Calculated properties

1. monoclinic Pb2GeCl6 in C2/m, monoclinic, in the unit cell of Pb2GeBr6: rVV10 orientationally averaged effective hole mass (harmonic average) 1.936 m₀
2. monoclinic Y2Si2O7 in P2_1/m, monoclinic: EV93 (remark: doubtful) orientationally averaged effective hole mass (harmonic average) 4.877 m₀